Calculated properties

RhPb2 [I4/mcm]; r²SCAN; density of states within about 0.2 eV of the Fermi level 0.502 states/eV per atom
W₃MoC₄ [Cmm2, no. 35]; revTPSS; density of states within about 0.2 eV of the Fermi level 0.169 states/eV per atom
MoOBr₂I₂ [C2/m, no. 12]; LDA; density of states within about 0.2 eV of the Fermi level 0.317 states/eV per atom
Ta₇Mo [Cmmm, no. 65], -2.4% biaxial strain in the (010) plane, other dimensions held; HSE06; density of states within about 0.2 eV of the Fermi level 0.929 states/eV per atom; energy relative to the unstrained cell 31.23 meV/atom; mean in-plane stress, positive in tension -12.89 GPa
Ir₂NiAu₂ [R3̄m, no. 166], on the lattice of Ir2Cu2Ni; optB88-vdW; density of states within about 0.2 eV of the Fermi level 0.834 states/eV per atom
Ni₂CuAl₃ [Cmmm, no. 65]; optB86b-vdW; density of states within about 0.2 eV of the Fermi level 0.273 states/eV per atom
Sr₂Cd₄AlInSi₂ [C2, no. 5]; HSE12; density of states within about 0.2 eV of the Fermi level 0.179 states/eV per atom
Ga3SbNAs3 [Pmm2]; BLYP; density of states within about 0.2 eV of the Fermi level 0.401 states/eV per atom
NbTa₂Mo [F4̄3m, no. 216]; LDA; density of states within about 0.2 eV of the Fermi level 1.033 states/eV per atom; mean Fermi velocity 6.112 10⁵ m/s
Au2Te2S [C2/m]; r²SCAN; density of states within about 0.2 eV of the Fermi level 0.199 states/eV per atom
Ni₂In₃ [P3̄m1, no. 164]; PBEsol; density of states within about 0.2 eV of the Fermi level 0.325 states/eV per atom
TiWVC₃ [P3m1, no. 156], -1% biaxial strain in the (10-10) plane; TPSS; density of states within about 0.2 eV of the Fermi level 0.467 states/eV per atom
Li₃Ga [Fm3̄m, no. 225]; HSEsol; density of states within about 0.2 eV of the Fermi level 0.337 states/eV per atom; mean Fermi velocity 9.523 10⁵ m/s
α-Ti [P63/mmc], +1% uniaxial strain along [11-20], other dimensions held; LDA; density of states within about 0.2 eV of the Fermi level 1.234 states/eV per atom; mean Fermi velocity 2.536 10⁵ m/s; energy relative to the unstrained cell 0.982 meV/atom; uniaxial stress, positive in tension 1.656 GPa
alpha′-Ag₃In [Pm3̄m, no. 221], +3.38% shear strain between [001] and [110]; LDA; density of states within about 0.2 eV of the Fermi level 0.284 states/eV per atom; mean Fermi velocity 12.41 10⁵ m/s; shear stress 1.110 GPa
IrPt₃ [Pm3̄m, no. 221]; AM05; density of states within about 0.2 eV of the Fermi level 1.481 states/eV per atom
LaRh₂Si₂C [I4/mmm, no. 139]; r²SCAN+SOC; density of states within about 0.2 eV of the Fermi level 0.425 states/eV per atom
WMo₅N₃ [P3m1, no. 156]; HSE06; density of states within about 0.2 eV of the Fermi level 0.385 states/eV per atom
Ta₃AsP₂ [P6̄m2, no. 187]; PBEsol; density of states within about 0.2 eV of the Fermi level 0.155 states/eV per atom; shear modulus (Hill average) 127.6 GPa; Young's modulus (Hill average) 317.3 GPa; elastic constant C11 294.3 GPa; elastic constant C12 118.9 GPa; elastic constant C13 163.5 GPa
CdPtNiZn [I4̄m2, no. 119]; v2-sregTM; density of states within about 0.2 eV of the Fermi level 0.342 states/eV per atom; mean Fermi velocity 7.751 10⁵ m/s
MoPdNi₂Ge₂ [P4mm, no. 99], -1.5% uniaxial strain along [001], other dimensions held; HSE06; density of states within about 0.2 eV of the Fermi level 0.480 states/eV per atom; energy relative to the unstrained cell 2.995 meV/atom; uniaxial stress, positive in tension -4.922 GPa
BaSrAu₄ [Immm, no. 71]; HSE12s; density of states within about 0.2 eV of the Fermi level 0.277 states/eV per atom
WPtAl [P4/nmm]; PBEsol; density of states within about 0.2 eV of the Fermi level 0.401 states/eV per atom; Drude plasma energy (mean over directions) 5.383 eV; Drude plasma energy (in the basal plane) 6.118 eV; resistivity times mean free path, ρλ (mean over directions) 12.60 10⁻¹⁶ Ω m²; resistivity times mean free path, ρλ (in the basal plane) 9.732 10⁻¹⁶ Ω m²; resistivity times mean free path, ρλ (along c) 30.64 10⁻¹⁶ Ω m²
CaBi [P63/mmc], -1.6% biaxial strain in the (0001) plane; MN12-SX; density of states within about 0.2 eV of the Fermi level 0.301 states/eV per atom; mean Fermi velocity 8.539 10⁵ m/s